Computed values

compound, system, method, remark, initial-state ΔBE(O 1s) vs. the O mean in the defect-free film [eV], change in the atom's initial-state O 1s binding energy on introducing the defect [eV]
non-crystalline InGaZnO₄ formed by cooling at 270 kelvin per picosecond, "O atom (bonded to 1 In, 2 Ga and 1 Zn; 2.88 Å from the defect) at interstitial H (charge -1; as a hydroxyl; nearest metals Ga at 2.2 Å, Ga at 2.3 Å, Ga at 2.6 Å, Zn at 2.7 Å and Ga at 2.8 Å)", r2SCAN meta-GGA, "not checked against measurements; a learned potential made the glass; metals trap two of the electrons, and in HSE06 such forms are almost never as stable as charge +1; includes a lasting rearrangement of the glass; without the cell's charged background, about 0.2 eV higher per unit of positive charge; with the core hole its sign may differ", 0.33, 0.19